{"formula": "SnO2 in the amorphous state", "case": "one Ar atom, at one cell's bottleneck, in a ring of 5 Sn and 5 O atoms, centred 1.63 Å from the nearest atom of the undisturbed glass, closest contact Ar to O 2.40 Å", "xc": "rev-vdW-DF2 on r2SCAN+rVV10 geometries", "remark": "not checked against measurements; a learned potential made the glass; bonds of the glass change", "activation energy for permeation, from the gas phase to the top of the easiest path through the glass [eV]": 4.52, "overall diffusion barrier along the optimal minimum-energy path (MEP) through the glass, referenced to the lowest-energy site [eV]": 4.28}
{"formula": "amorphous Nb2O5", "case": "one H2O molecule, at one cell's bottleneck, centred 2.38 Å from the nearest atom of the undisturbed glass, closest contact H to O 1.65 Å", "xc": "rev-vdW-DF2 on r2SCAN+rVV10 geometries", "remark": "not checked against measurements; a learned potential made the glass; bonds of the glass change; for the intact gas, which may also react with the glass; a lower path may be missing", "activation energy for permeation, from the gas phase to the top of the easiest path through the glass [eV]": -0.29, "overall diffusion barrier along the optimal minimum-energy path (MEP) through the glass, referenced to the lowest-energy site [eV]": 1.09}
{"formula": "La2Si2O7 in the amorphous state", "case": "one N2 molecule, at one cell's bottleneck, in a ring of 2 La, 3 Si and 5 O atoms, centred 0.7 Å from the nearest atom of the undisturbed glass, closest contact N to O 2.47 Å", "xc": "r2SCAN on r2SCAN+rVV10 geometries", "remark": "not checked against measurements; a learned potential made the glass; bonds of the glass change", "activation energy for permeation, from the gas phase to the top of the easiest path through the glass [eV]": 2.70}
{"formula": "ordinary-density a-SiO2 constructed with a bond-switching algorithm", "case": "one HF molecule", "xc": "r2SCAN on r2SCAN+rVV10 geometries", "remark": "not checked against measurements; the glass is a bond-switching model", "gas permeation barrier, taken as the maximum insertion energy along the easiest path through the glass with respect to the free gas (median of 5 supercells) [eV]": 0.06, "5-cell median of the bottleneck energy on the easiest diffusion path through the glass, relative to the most stable site [eV]": 0.44}